With PBEsol+DMFT, we obtain for D022 VAl3 (I4/mmm) (+1.6% uniaxial strain along [100]) a maximum long-time d-shell magnetic moment in the paramagnetic phase of 0.159 Bohr magnetons, a max. d-shell μ$_{inst}$ of 1.850 Bohr magnetons and a quasiparticle mass enhancement of 1.262.